gaseous RuI3⁺, quintet, cation of: ruthenium triiodide
functional: ωB97X-D3(BJ)
remark: a ground state's spin is unsure
Hirshfeld charge on the Ru atom: 0.46 e
least positive Hirshfeld charge on one I atom: 0.15 e
most positive Hirshfeld charge on one I atom: 0.24 e
Hirshfeld spin population on the Ru atom: 2.58
lowest Hirshfeld spin population on one I atom: 0.46
highest Hirshfeld spin population on one I atom: 0.49